First-principles data

MoS2Te2W in P-3m1, Br-on-Te substitution (site 2 of 2), 6.25% Br by r2SCAN+rVV10 (remark: doubtful) -> net spin moment of the cell 0.140 μB, largest spin moment on one atom 0.033 μB